First-principles data

triclinic AgAu$_{4}$ (P$\bar{1}$) was studied in r²SCAN, where its density of states within about 0.4 eV of the Fermi level equals 0.254 states/eV per atom.